Calculated properties

At the rVV10 level, 4Hb-tantalum disulfide (space group P6_3/mmc, No. 194) shows a N(E) within ~0.4 eV of EF of 0.543 states/eV per atom.
At the MS2 level, Fe3AlGe2 (space group P4/mmm) shows a N(E) within ~0.4 eV of EF of 0.517 states/eV per atom.
According to rSCAN, VCoSi (space group P6_3/mmc, No. 194) has a N(E) within ~0.4 eV of EF of 0.978 states/eV per atom.
According to RPA@r2SCAN, VCrN (space group P31m, No. 157) (superlattice period 1 + 1) has a ΔEf of -0.67 eV/atom.
At the DFT (PBEsol) level, RuO2 (space group P42/mnm) shows an elastic tensor component C33 of 578.4 GPa, an elastic tensor component C44 of 115.2 GPa and a Poisson's ratio (Voigt–Reuss–Hill average) of 0.347.
According to HSE12, Ti6AgAu (space group Pm-3, No. 200) (superlattice period 1 + 1) has a N(E) within ~0.4 eV of EF of 0.582 states/eV per atom.
At the DFT (PBEsol) level, Ni3Pt (space group I4/mmm, No. 139) shows a N(E) within ~0.4 eV of EF of 1.499 states/eV per atom, a spin polarization ratio near the Fermi energy of -48.78 %, a maximum atom-resolved spin moment of 0.664 μB and an orbital magnetic moment of the most magnetic element of 0.025 μB.
At the DFT (PBEsol) level, LaGaTeSe (space group Pm, No. 6) (superlattice period 4 + 4) shows an absorption edge at α = 10 μm⁻¹ of 1.633 eV, a reflectivity R(λ = 589 nm) of 48.87 %, a refractive index at a wavelength of 589 nm of 5.025, an optical constant k at λ = 589 nm of 1.735, a refractive index at a wavelength of 193 nm of 1.090 and an optical constant k at λ = 193 nm of 2.320.